{"formula": "Cu Σ5 (001) twist GB (fcc) with O", "case": "solute coverage of one atom per 0.64 nm²", "xc": "DFT-r2SCAN", "remark": "this method missed its lab check", "min E_seg vs. interstitial solute in bulk Cu (E_seg < 0: segregation favored) [eV]": -0.85}